{"compound": "SnGeO4", "space_group": "P21/c", "system": "+1.5% biaxial strain in the (100) plane", "method": "PET-OMat-S (machine-learned potential)", "strain-induced change in total energy [meV per atom]": 4.441, "avg. in-plane stress (+ = tension) [GPa]": 4.115}
{"compound": "Ti2HfN3", "space_group": "#164", "system": "-1.6% biaxial strain in the (11-20) plane", "method": "DFT (PBEsol)", "strain-induced change in total energy [meV per atom]": 10.00, "avg. in-plane stress (+ = tension) [GPa]": -10.08}
{"compound": "MoIrO5", "space_group": "#38", "system": "+1.6% biaxial strain in the (001) plane", "method": "PET-OMat-S (machine-learned potential)", "strain-induced change in total energy [meV per atom]": 9.983, "avg. in-plane stress (+ = tension) [GPa]": 7.256}
{"compound": "HfZrO4", "space_group": "C2/m", "system": "+1% biaxial strain in the (010) plane", "method": "MACE-MPA-0 (machine-learned potential)", "strain-induced change in total energy [meV per atom]": 2.475, "avg. in-plane stress (+ = tension) [GPa]": 3.510}